First-principles data

* gaseous Ru(CH3CH(CH3)O)Cl3: ωB97M-V//ωB97X-D3(BJ) GS spin multiplicity 1
* gaseous W(C2Me2)(CO)5⁻, in loosely held pieces, anion of: (2-butyne)pentacarbonyltungsten: ωB97M-V//ωB97X-D3(BJ) GS spin multiplicity 2
* gaseous MnCp(CO)(NCMe), name: (acetonitrile)(carbonyl)(cyclopentadienyl)manganese: ωB97M-V//ωB97X-D3(BJ) (remark: a ground state's spin is unsure) GS spin multiplicity 3
* gaseous W(OH)2Br3: ωB97M-V//ωB97X-D3(BJ) GS spin multiplicity 2
* gaseous V(tBu)Cl3⁻, rearranged, anion of: (tert-butyl)trichlorovanadium: ωB97M-V//ωB97X-D3(BJ) GS spin multiplicity 3
* gaseous Re((CH3)3CNH)Cl4: ωB97M-V//ωB97X-D3(BJ) GS spin multiplicity 3
* gaseous Ru(CH3N(CH3)NH)F4: ωB97M-V//ωB97X-D3(BJ) (remark: spin-contaminated; a ground state's spin is unsure) GS spin multiplicity 2
* gaseous NiF(iPr-amd)⁻, anion of: (N,N'-diisopropylacetamidinato)fluoronickel: ωB97M-V//ωB97X-D3(BJ) GS spin multiplicity 2
* gaseous WBr3F2: ωB97M-V//ωB97X-D3(BJ) GS spin multiplicity 2
* gaseous Pt(OH)(Me-amd)⁺, cation of: (N,N'-dimethylacetamidinato)(hydroxo)platinum: ωB97M-V//ωB97X-D3(BJ) GS spin multiplicity 2
* gaseous VH(NHMe)3⁻, anion of: hydridotris(methylamido)vanadium: ωB97M-V//ωB97X-D3(BJ) GS spin multiplicity 3
* gaseous RuH3F2: ωB97M-V//ωB97X-D3(BJ) GS spin multiplicity 2
* gaseous MoCl5(thf)⁻, anion of: pentachloro(tetrahydrofuran)molybdenum: ωB97M-V//ωB97X-D3(BJ) GS spin multiplicity 3